Relaxed structures from a DFT study of Cr on Si's site at the Si core of the Lomer edge dislocation in SiC (F-43m)

They can include metastable forms and reference structures, such as a clean host or a free molecule. Learned potentials proposed many of the starting structures, and made any amorphous part.

The defect in the dipole's cell (C280CrSi279, net moment 2 μB), relaxed in r2SCAN:
560
Lattice="15.3561 -15.482 -1.5404 15.3562 15.482 1.5401 0 0 12.3218" pbc="T T T"
Si 15.315 -13.821 0
C 13.917 -12.653 0
C 16.97 -12.725 0
Si 15.748 -9.397 0
Si 18.828 -9.44 0
Si 12.738 -9.32 0
Si 9.729 -9.208 0
C 20.432 -8.351 0
C 14.277 -8.265 0
C 17.314 -8.303 0
C 8.188 -8.195 0
C 11.271 -8.208 -0.001
Si 6.649 -5.163 0.001
Si 9.726 -5.163 0
Si 12.735 -5.073 0
Si 15.731 -4.989 0
Si 18.82 -4.947 0
Si 21.966 -4.878 0
Si 25.121 -4.878 0
C 8.188 -4.18 0.001
C 5.171 -4.07 0.008
C 11.198 -4.061 0.001
C 14.164 -3.907 0
C 17.215 -3.86 0
C 20.339 -3.79 0
C 26.748 -3.791 0
C 23.544 -3.692 0
Si 7.045 -1.031 0.024
Si 9.341 -1.04 0.005
Si 4.181 -0.678 0.001
Si 12.198 -0.678 0
Si 1.127 -0.584 0
Si 15.25 -0.583 0
Si 18.354 -0.516 0
Si 28.734 -0.516 0
Si 21.55 -0.364 0
Si 25.538 -0.364 0
C 15.068 -14.907 1.54
Si 14.074 -11.565 1.54
Si 17.124 -11.632 1.54
C 18.759 -10.558 1.54
C 15.665 -10.49 1.54
C 12.678 -10.375 1.54
Si 8.188 -7.184 1.54
Si 11.273 -7.188 1.54
Si 14.288 -7.197 1.54
Si 17.325 -7.192 1.54
Si 20.435 -7.201 1.54
Si 23.544 -7.205 1.54
C 6.641 -6.179 1.541
C 9.735 -6.179 1.54
C 12.779 -6.12 1.54
C 15.788 -6.082 1.54
C 18.867 -6.074 1.54
C 21.988 -6.034 1.54
Si 8.188 -3.176 1.542
Si 5.252 -3.019 1.543
Si 11.125 -3.019 1.541
Si 14.04 -2.822 1.54
Si 17.096 -2.759 1.54
Si 20.256 -2.666 1.54
Si 26.832 -2.666 1.54
Si 23.544 -2.536 1.54
C 9.605 -2.051 1.543
C 3.931 -1.76 1.54
C 12.445 -1.759 1.54
C 15.464 -1.671 1.54
C 18.559 -1.612 1.54
C 28.529 -1.612 1.54
C 21.771 -1.48 1.54
C 25.317 -1.48 1.54
Si 6.233 1.441 1.546
Si 10.141 1.436 1.541
Si 3.049 1.598 1.541
Si 13.327 1.597 1.54
Si 16.417 1.661 1.54
Si 19.439 1.757 1.54
Si 27.65 1.758 1.54
Si 22.255 2.085 1.54
Si 24.833 2.085 1.54
C 8.187 2.413 1.542
C 4.779 2.66 1.542
C 11.595 2.656 1.541
C 14.762 2.756 1.54
C 17.815 2.829 1.54
C 20.701 3.047 1.54
C 26.387 3.047 1.54
C 23.544 3.322 1.54
Si 6.622 5.949 1.541
Si 9.753 5.948 1.541
Si 12.903 6.039 1.541
Si 15.983 6.083 1.54
Si 18.993 6.161 1.54
Si 22.002 6.274 1.54
C 8.188 7.114 1.541
C 11.299 7.13 1.541
C 14.417 7.176 1.541
C 17.453 7.215 1.54
C 20.46 7.274 1.54
Si 18.991 10.403 1.544
Si 12.91 10.533 1.541
Si 15.997 10.49 1.541
C 14.515 11.621 1.541
C 17.563 11.571 1.542
C 6.771 -2.049 1.552
Si 15.315 -13.82 3.081
C 13.917 -12.653 3.081
C 16.97 -12.725 3.081
Si 15.748 -9.398 3.081
Si 18.828 -9.44 3.08
Si 12.738 -9.32 3.081
Si 9.73 -9.208 3.081
C 20.432 -8.351 3.08
C 14.278 -8.266 3.081
C 17.314 -8.304 3.081
C 8.188 -8.197 3.081
C 11.271 -8.209 3.081
Si 6.649 -5.164 3.081
Si 9.727 -5.164 3.081
Si 12.736 -5.074 3.081
Si 15.731 -4.989 3.081
Si 18.82 -4.947 3.081
Si 21.966 -4.878 3.081
Si 25.121 -4.878 3.081
C 8.188 -4.181 3.081
C 5.177 -4.063 3.081
C 11.198 -4.062 3.081
C 14.164 -3.907 3.081
C 17.215 -3.86 3.081
C 20.339 -3.79 3.081
C 26.749 -3.79 3.081
C 23.544 -3.692 3.081
Si 7.039 -1.037 3.081
Si 9.338 -1.04 3.081
Si 4.179 -0.678 3.081
Si 12.198 -0.678 3.081
Si 1.127 -0.583 3.081
Si 15.25 -0.583 3.081
Si 18.354 -0.516 3.081
Si 28.734 -0.516 3.081
Si 21.55 -0.364 3.081
Si 25.538 -0.364 3.081
C 5.898 0.379 3.081
C 10.478 0.377 3.081
C 2.8 0.515 3.081
C 13.576 0.514 3.081
C 16.664 0.575 3.081
C 19.761 0.672 3.081
C 27.328 0.673 3.08
C 22.726 1.068 3.081
C 24.363 1.068 3.081
Si 8.188 3.581 3.081
Si 4.907 3.766 3.081
Si 11.467 3.762 3.081
Si 14.607 3.849 3.081
Si 17.657 3.917 3.08
Si 20.609 4.099 3.08
Si 26.479 4.099 3.08
Si 23.544 4.287 3.08
C 6.596 4.787 3.081
C 9.779 4.786 3.081
C 12.971 4.921 3.081
C 16.066 4.991 3.08
C 19.054 5.106 3.08
C 22.013 5.268 3.08
C 25.075 5.269 3.08
Si 11.296 8.279 3.081
Si 14.405 8.288 3.081
Si 17.442 8.282 3.082
Si 20.458 8.293 3.081
C 9.743 9.448 3.081
C 12.864 9.407 3.081
C 15.942 9.397 3.081
C 18.95 9.358 3.083
Si 14.636 12.723 3.081
Si 17.691 12.659 3.081
C 16.268 13.811 3.081
C 15.069 -14.907 4.621
Si 14.075 -11.565 4.621
Si 17.125 -11.632 4.621
C 18.761 -10.559 4.62
C 15.666 -10.49 4.621
C 12.678 -10.375 4.621
Si 8.188 -7.184 4.621
Si 11.273 -7.188 4.621
Si 14.288 -7.197 4.621
Si 17.325 -7.192 4.621
Si 20.435 -7.202 4.621
Si 23.544 -7.206 4.621
C 6.641 -6.179 4.621
C 9.735 -6.179 4.621
C 12.779 -6.12 4.621
C 15.788 -6.082 4.621
C 18.867 -6.074 4.621
C 21.988 -6.034 4.621
Si 8.188 -3.176 4.619
Si 5.252 -3.019 4.619
Si 11.125 -3.019 4.62
Si 14.04 -2.822 4.621
Si 17.096 -2.759 4.621
Si 20.256 -2.666 4.621
Si 26.832 -2.666 4.621
Si 23.544 -2.536 4.621
C 9.605 -2.051 4.618
C 6.771 -2.049 4.609
C 3.931 -1.76 4.621
C 12.445 -1.759 4.621
C 15.464 -1.671 4.621
C 18.559 -1.612 4.621
C 28.529 -1.612 4.621
C 21.771 -1.48 4.621
C 25.317 -1.48 4.621
Si 6.233 1.441 4.616
Si 10.141 1.436 4.62
Si 3.049 1.598 4.621
Si 13.327 1.597 4.621
Si 16.417 1.661 4.621
Si 19.439 1.758 4.621
Si 27.65 1.758 4.621
Si 22.255 2.085 4.621
Si 24.833 2.085 4.621
C 8.187 2.413 4.62
C 4.779 2.66 4.619
C 11.595 2.656 4.62
C 14.762 2.756 4.621
C 17.815 2.829 4.621
C 20.701 3.047 4.621
C 26.387 3.048 4.621
C 23.544 3.322 4.621
Si 6.622 5.949 4.62
Si 9.753 5.948 4.62
Si 12.902 6.039 4.621
Si 15.982 6.082 4.621
Si 18.993 6.161 4.621
Si 22.002 6.273 4.621
C 8.188 7.114 4.621
C 11.299 7.13 4.621
C 14.416 7.176 4.621
C 17.452 7.213 4.621
C 20.46 7.272 4.621
Si 18.995 10.407 4.621
Si 12.911 10.533 4.621
Si 15.999 10.491 4.621
C 14.517 11.621 4.621
C 17.567 11.574 4.621
Si 7.045 -1.031 6.138
Si 15.316 -13.821 6.161
C 13.918 -12.653 6.161
C 16.974 -12.727 6.161
Si 15.749 -9.398 6.161
Si 18.829 -9.442 6.161
Si 12.738 -9.32 6.161
Si 9.729 -9.208 6.162
C 20.432 -8.351 6.161
C 14.278 -8.266 6.161
C 17.314 -8.304 6.161
C 8.188 -8.196 6.162
C 11.271 -8.208 6.162
Si 6.649 -5.163 6.16
Si 9.726 -5.163 6.161
Si 12.735 -5.073 6.161
Si 15.731 -4.989 6.161
Si 18.82 -4.948 6.161
Si 21.966 -4.878 6.161
Si 25.121 -4.879 6.161
C 8.189 -4.18 6.16
C 5.171 -4.07 6.153
C 11.198 -4.061 6.161
C 14.164 -3.907 6.161
C 17.215 -3.86 6.161
C 20.339 -3.79 6.161
C 26.748 -3.791 6.161
C 23.544 -3.692 6.161
Si 9.341 -1.04 6.156
Si 4.181 -0.678 6.16
Si 12.198 -0.678 6.161
Si 1.127 -0.584 6.161
Si 15.25 -0.583 6.161
Si 18.354 -0.516 6.161
Si 28.734 -0.516 6.161
Si 21.55 -0.364 6.161
Si 25.538 -0.364 6.161
C 5.901 0.384 6.154
C 10.479 0.378 6.159
C 2.802 0.514 6.161
C 13.576 0.514 6.161
C 16.664 0.575 6.161
C 19.761 0.672 6.161
C 27.328 0.673 6.161
C 22.726 1.068 6.161
C 24.363 1.068 6.161
Si 8.188 3.584 6.157
Si 4.909 3.766 6.158
Si 11.467 3.761 6.16
Si 14.607 3.849 6.161
Si 17.657 3.917 6.161
Si 20.609 4.099 6.161
Si 26.479 4.099 6.161
Si 23.544 4.287 6.161
C 6.597 4.788 6.16
C 9.779 4.786 6.16
C 12.97 4.921 6.161
C 16.066 4.99 6.161
C 19.053 5.106 6.161
C 22.013 5.268 6.161
C 25.075 5.269 6.161
Si 11.296 8.279 6.161
Si 14.405 8.288 6.161
Si 17.442 8.282 6.16
Si 20.458 8.293 6.161
C 9.743 9.448 6.161
C 12.864 9.407 6.161
C 15.942 9.397 6.16
C 18.95 9.358 6.159
Si 14.636 12.723 6.161
Si 17.691 12.659 6.161
C 16.268 13.811 6.161
C 6.758 -2.069 7.632
C 15.068 -14.907 7.701
Si 14.075 -11.565 7.701
Si 17.126 -11.633 7.701
C 18.763 -10.561 7.701
C 15.667 -10.491 7.701
C 12.679 -10.375 7.701
Si 8.187 -7.183 7.702
Si 11.272 -7.186 7.702
Si 14.287 -7.197 7.701
Si 17.325 -7.192 7.701
Si 20.435 -7.202 7.701
Si 23.544 -7.206 7.701
C 6.64 -6.175 7.702
C 9.734 -6.176 7.703
C 12.778 -6.119 7.702
C 15.788 -6.082 7.701
C 18.867 -6.074 7.701
C 21.988 -6.034 7.701
Si 8.191 -3.164 7.698
Si 5.238 -3.026 7.692
Si 11.127 -3.017 7.7
Si 14.041 -2.822 7.701
Si 17.096 -2.758 7.701
Si 20.256 -2.666 7.701
Si 26.831 -2.666 7.701
Si 23.544 -2.536 7.701
C 9.609 -2.045 7.694
C 3.92 -1.766 7.696
C 12.447 -1.759 7.701
C 15.464 -1.671 7.701
C 18.559 -1.612 7.701
C 28.528 -1.612 7.701
C 21.771 -1.48 7.701
C 25.316 -1.48 7.701
Si 10.14 1.433 7.7
Si 6.265 1.451 7.683
Si 3.055 1.596 7.701
Si 13.325 1.596 7.701
Si 16.416 1.661 7.701
Si 19.438 1.758 7.701
Si 27.65 1.758 7.701
Si 22.255 2.085 7.701
Si 24.833 2.085 7.701
C 8.184 2.419 7.696
C 4.788 2.658 7.698
C 11.592 2.655 7.701
C 14.76 2.756 7.701
C 17.814 2.828 7.701
C 20.701 3.047 7.701
C 26.388 3.047 7.701
C 23.544 3.321 7.701
Si 6.622 5.949 7.701
Si 9.753 5.947 7.701
Si 12.902 6.039 7.701
Si 15.983 6.083 7.701
Si 18.993 6.161 7.702
Si 22.002 6.274 7.702
C 8.188 7.113 7.701
C 11.299 7.13 7.701
C 14.416 7.176 7.701
C 17.453 7.215 7.701
C 20.46 7.274 7.702
Si 18.991 10.403 7.698
Si 12.91 10.533 7.701
Si 15.997 10.49 7.7
C 14.515 11.621 7.701
C 17.563 11.571 7.7
Si 15.316 -13.821 9.242
C 13.918 -12.653 9.242
C 16.974 -12.727 9.241
Si 15.748 -9.398 9.241
Si 18.829 -9.442 9.241
Si 12.738 -9.32 9.241
Si 9.729 -9.208 9.241
C 20.432 -8.351 9.242
C 14.277 -8.266 9.241
C 17.314 -8.304 9.241
C 8.187 -8.196 9.242
C 11.271 -8.208 9.241
Si 6.649 -5.157 9.242
Si 9.723 -5.158 9.242
Si 12.734 -5.072 9.241
Si 15.731 -4.989 9.241
Si 18.82 -4.948 9.241
Si 21.966 -4.878 9.241
Si 25.121 -4.879 9.241
C 8.185 -4.167 9.242
C 5.176 -4.058 9.242
C 11.197 -4.058 9.242
C 14.164 -3.907 9.241
C 17.214 -3.86 9.241
C 20.339 -3.79 9.241
C 26.748 -3.791 9.241
C 23.543 -3.692 9.241
Cr 6.956 -1.058 9.242
Si 9.312 -1.035 9.242
Si 4.166 -0.701 9.242
Si 12.192 -0.68 9.242
Si 1.124 -0.586 9.242
Si 15.248 -0.584 9.242
Si 18.354 -0.516 9.241
Si 28.733 -0.516 9.241
Si 21.55 -0.364 9.241
Si 25.538 -0.364 9.241
C 5.877 0.43 9.242
C 10.47 0.376 9.242
C 2.802 0.512 9.242
C 13.571 0.514 9.242
C 16.662 0.575 9.242
C 19.76 0.672 9.242
C 27.327 0.673 9.241
C 22.725 1.068 9.241
C 24.363 1.068 9.241
Si 8.186 3.584 9.242
Si 4.912 3.762 9.242
Si 11.466 3.761 9.242
Si 14.607 3.849 9.242
Si 17.657 3.917 9.242
Si 20.609 4.099 9.242
Si 26.479 4.099 9.242
Si 23.544 4.287 9.242
C 6.597 4.787 9.242
C 9.778 4.785 9.242
C 12.969 4.92 9.242
C 16.066 4.991 9.242
C 19.053 5.106 9.242
C 22.013 5.268 9.242
C 25.075 5.269 9.242
Si 11.296 8.279 9.242
Si 14.405 8.288 9.242
Si 17.443 8.284 9.242
Si 20.459 8.295 9.242
C 9.743 9.448 9.242
C 12.863 9.407 9.242
C 15.942 9.398 9.241
C 18.951 9.361 9.241
Si 14.633 12.722 9.241
Si 17.684 12.655 9.239
C 16.264 13.81 9.241
C 15.069 -14.907 10.782
Si 14.075 -11.565 10.782
Si 17.125 -11.632 10.782
C 18.76 -10.559 10.782
C 15.666 -10.49 10.781
C 12.678 -10.375 10.782
Si 8.187 -7.182 10.781
Si 11.272 -7.186 10.781
Si 14.287 -7.197 10.781
Si 17.325 -7.192 10.781
Si 20.435 -7.202 10.782
Si 23.544 -7.206 10.782
C 6.64 -6.175 10.781
C 9.734 -6.176 10.78
C 12.778 -6.119 10.781
C 15.788 -6.082 10.782
C 18.867 -6.074 10.782
C 21.988 -6.034 10.782
Si 8.191 -3.164 10.785
Si 5.238 -3.026 10.792
Si 11.127 -3.017 10.783
Si 14.041 -2.822 10.781
Si 17.096 -2.759 10.782
Si 20.256 -2.666 10.782
Si 26.831 -2.666 10.782
Si 23.544 -2.536 10.782
C 9.609 -2.045 10.789
C 3.92 -1.766 10.787
C 12.447 -1.759 10.782
C 15.464 -1.671 10.782
C 18.559 -1.612 10.782
C 28.528 -1.612 10.782
C 21.771 -1.48 10.782
C 25.316 -1.48 10.782
Si 10.14 1.433 10.783
Si 6.265 1.451 10.8
Si 3.055 1.596 10.783
Si 13.325 1.596 10.782
Si 16.416 1.661 10.782
Si 19.438 1.757 10.782
Si 27.65 1.758 10.782
Si 22.255 2.085 10.782
Si 24.833 2.085 10.782
C 8.184 2.419 10.787
C 4.787 2.659 10.785
C 11.592 2.655 10.782
C 14.761 2.756 10.782
C 17.814 2.828 10.782
C 20.701 3.047 10.782
C 26.388 3.047 10.782
C 23.544 3.321 10.782
Si 6.622 5.949 10.782
Si 9.753 5.947 10.782
Si 12.902 6.039 10.782
Si 15.983 6.083 10.782
Si 18.993 6.162 10.782
Si 22.002 6.274 10.782
C 8.188 7.113 10.782
C 11.299 7.13 10.782
C 14.416 7.176 10.782
C 17.453 7.215 10.782
C 20.46 7.274 10.782
Si 18.994 10.408 10.782
Si 12.91 10.533 10.782
Si 15.997 10.49 10.782
C 14.515 11.621 10.782
C 17.564 11.573 10.782
C 6.758 -2.069 10.851
C 5.901 0.384 12.329
C 10.479 0.378 12.324
C 2.802 0.514 12.323
C 13.576 0.514 12.322
C 16.664 0.575 12.322
C 19.761 0.672 12.322
C 27.328 0.673 12.322
C 22.726 1.068 12.322
C 24.363 1.068 12.322
Si 8.188 3.584 12.326
Si 4.909 3.766 12.325
Si 11.467 3.762 12.323
Si 14.607 3.849 12.322
Si 17.657 3.917 12.322
Si 20.609 4.099 12.322
Si 26.479 4.099 12.322
Si 23.544 4.287 12.322
C 6.597 4.788 12.324
C 9.779 4.786 12.323
C 12.97 4.921 12.322
C 16.066 4.991 12.322
C 19.053 5.106 12.322
C 22.013 5.268 12.322
C 25.074 5.269 12.322
Si 11.296 8.279 12.322
Si 14.405 8.288 12.322
Si 17.443 8.284 12.322
Si 20.459 8.295 12.322
C 9.743 9.448 12.322
C 12.864 9.407 12.322
C 15.942 9.398 12.322
C 18.952 9.361 12.322
Si 14.633 12.722 12.322
Si 17.684 12.655 12.325
C 16.264 13.81 12.322
